Simulation summary

[GFN1-xTB (tight binding)] W3HfS8 (P-6m2) (remark: without LO-TO splitting): top optical phonon = 425 cm-1
[r²SCAN] Ni3K2Rb2O6 (C2/m): largest spin moment on one atom = 0.500 μB